| Crystal | Symmetry | System | Theory | Remark | Result |
|---|---|---|---|---|---|
| Ta3NbRu2 | Amm2 | - | optB86b-vdW | doubtful: the average over energy may be far from the value at the Fermi level itself, and can even change the other way | DOS near E_F (about ±0.4 eV) 0.834 states/eV per atom |
| L12 Pd3Sn | Pm-3m | Si substituting for Sn, 1 in 8 | r2SCAN meta-GGA | - | a 3.984 Å; ⟨d_NN⟩ (dopant site, 12-fold coordination) 2.759 Å; relative variation of the volume per atom -1.394 % |
| Bi2 Rh3 Se2 | C2/m, No. 12 | chlorine replacing selenium, 1 in 8 | vdW-DF3-opt1 | doubtful: it includes the strain energy of another functional's geometry | substitutional energy 0.00 eV |
| ScRhCuSi2 | I-4m2 | - | SCAN+rVV10 | - | DOS near E_F (about ±0.4 eV) 0.545 states/eV per atom |
| C-type Gd2O3 | - | phosphorus replacing oxygen, 1 in 24 | HSE06 hybrid DFT | - | calculated HOMO-LUMO gap 1.803 eV; net spin magnetic moment per cell 113 μ_B; highest spin magnetic moment among all atomic sites 6.943 μ_B |
| Cd4 Hg1 S3 Te2 | Cm, No. 8 | arsenic replacing tellurium (next to 2 Cd and 2 Hg), 1 in 6 | WC | - | calculated HOMO-LUMO gap 0.000 eV |
| Al8 Co2 Pt1 Rh4 Ru1 | P2/m, No. 10 | - | DFT (PBEsol) | - | V/N 12.8 Å³/atom |
| Sc3Ti5N8 | R-3m | neutral N vacancy (next to 3 Sc and 3 Ti), 32-atom cell | r2SCAN meta-GGA | - | mean radial shift ⟨Δr⟩ of the defect's first neighbours (negative if inward) 0.056 Å; maximum host-atom displacement 0.073 Å |